First-principles data

We ran GGA-PBEsol on orthorhombic cesium gold bromide (Cs3AuBr2) (No. 71) and found that its average volume per atom is 46.1 Å3/atom.

We ran LDA on LaY2NO2 (P-3m1) and found that its average volume per atom is 14.3 Å3/atom.

When trigonal magnesium mercury zinc selenide (MgHgZnSe3) (No. 156) (-1% equibiaxial strain in (11-20)) is calculated with LDA, the average volume per atom is 25.0 Å3/atom.

When triclinic RbHgBiBr3Cl3 (No. 1) is calculated with r²SCAN, the average volume per atom is 36.9 Å3/atom.